DFT results

[r2SCAN] tetragonal CrCo2Zn intermetallic (space group #123): plasma frequency = 2.56 eV, rms Fermi velocity = 2.32 ×10⁵ m/s, resistivity times mean free path = 19.0 ×10⁻¹⁶ Ω m², lowest plasma frequency = 2.44 eV, highest plasma frequency = 2.77 eV, resistivity times mean free path along best axis = 17.2 ×10⁻¹⁶ Ω m²